DFT results

## GeSi2N4 (P2_1/m), (001) biaxial strain, ε = +0.8%
GGA-PBE results
d_max from N to its first coordination shell: 1.871 angstrom
lattice strain Δd/d0 of the (001) planes: -0.578 %

## BAlNSb (R3m), under 4 GPa
GGA-PBEsol results
volume per atom: 13.1 Å3/atom

## MnCoC2O6 (R-3)
PET-OMat-S (machine-learned potential) results
remark: without LO-TO splitting
highest Γ-point phonon frequency: 1376 cm⁻¹

## NbSe2, nanosheet, biaxial strain ε∥ = -0.75%
GFN1-xTB (tight binding) results
remark: without LO-TO splitting
highest Γ-point phonon frequency: 272 cm⁻¹

## Cd4SSe2Te (P3m1), (0001) biaxial strain, ε∥ = +1%, ε⊥ = 0
GGA-PBE results
remark: doubtful: the gap is so narrow that the bands may be crossed or inverted
calculated band gap: 0.06 eV

## Ti3Ag5 (P4/mmm), lattice parameters set to Ti3Pd5 values
GGA-PBEsol results
magnetization M: 0.05 μB per atom

## CoWP (Pnma), +1% uniaxial deformation along [010]
r²SCAN results
d_max from Co to its first coordination shell: 2.334 angstrom
average strain perpendicular to the loading direction: -0.302 %

## Mo2STe3 (P3m1), (0001) biaxial strain, ε = +1%
rev-vdW-DF2 results
lattice strain Δd/d0 of the (0001) planes: -0.498 %

## WSe2, nanosheet
GGA-PBE results
E_vac − EF: 4.98 eV

## Rh2ZnGe3 (Fmm2)
PET-MAD-S 1.6 (machine-learned potential) results
bulk modulus B: 133 GPa

## Ti2SiO6 (C2), -1% uniaxial deformation along [001]
r²SCAN results
remark: doubtful
hole conductivity effective mass (directional harmonic mean): 2.232 m0

## MgGeSe2, nanosheet
DFT-LDA results
remark: doubtful
electron affinity (EA): 5.81 eV

## CsGeI2Br (Pmmm), -1% uniaxial deformation along [100]
GGA-PBEsol results
effective mass of electrons: 0.19 m0

## C11b MoGe2, (001) biaxial strain, ε = +0.5%
GGA-PBEsol results
remark: without LO-TO splitting
highest Γ-point phonon frequency: 264 cm⁻¹

## W2PtSi5 (P4/mmm)
PET-OMat-S (machine-learned potential) results
enthalpy of formation: 0.23 eV atom⁻¹

## MnCu4Ni3O8 (R-3m)
PBE+U results
volume per atom: 9.7 Å3/atom

## Be12Fe (I4/mmm), lattice parameters set to Be12Ti values
LAK results
D(E) averaged from about 0.4 eV below to about 0.4 eV above EF: 0.189 states/eV per atom
DOS spin polarization near EF: -9.30 %
maximum local spin moment: 2.589 μB

## Ge4S7Se (P3m1), (0001) biaxial strain, ε = +3%
HSE results
calculated band gap: 0.77 eV

## Ge2Si3 (C2/m)
GGA-PBEsol results
effective mass of electrons: 0.25 m0

## CdMnCl4, nanosheet, biaxial strain ε∥ = +1.2%
r²SCAN results
electron affinity (EA): 3.82 eV

## GeSi3 (Cm), (001) biaxial strain, ε = -2%
PET-OMAD-S (machine-learned potential) results
energy relative to the unstrained structure: 9.717 meV per atom
average of the two in-plane principal stresses (tension taken as positive): -3.841 GPa

## InGa5As2Sb4 (P3m1)
PET-MAD-S 1.6 (machine-learned potential) results
enthalpy of formation: -0.28 eV atom⁻¹

## BaSrHf2O6 (P4/mmm), +1% uniaxial deformation along [010]
PBE+D3(BJ)-ATM results
effective mass of electrons: 0.48 m0

## rutile-type CrO2, initially in the rutile phase
HSEsol results
maximum local spin moment: 2.310 μB

## TiWO5 (Pmma)
GGA-PBE results
effective mass of electrons: 0.46 m0

## V2CoNiSi8 (R3m)
GGA-PBE results
volume per atom: 14.1 Å3/atom

## wurtzite SnC (P63mc)
GGA-PBEsol results
theoretical density: 6.850 g/cm^3
average nearest-neighbour interatomic distance: 2.173 angstrom
lattice parameter a: 3.549 angstrom
c lattice constant: 5.811 angstrom
mean Sn-site bond distance (CN = 4): 2.175 angstrom

## InGa2AlSb4 (R3m), -3% uniaxial deformation along [11-20]
MACE-MPA-0 (machine-learned potential) results
volume per atom: 30.9 Å3/atom

## Pt3NiSi4 (Cmc2_1), (001) biaxial strain, ε = -2%
GGA-PBEsol results
d_max from Ni to its first coordination shell: 2.882 angstrom
lattice strain Δd/d0 of the (001) planes: 1.931 %

## K2CuGaCl6 (Fm-3m)
GGA-PBEsol results
volume per atom: 22.8 Å3/atom

## Sc2InGaAl2N6 (C2)
GGA-PBEsol results
enthalpy of formation: -1.06 eV atom⁻¹

## MnCo3PtNi3 (P-4m2)
vdW-DF-cx results
magnetization M: 1.14 μB per atom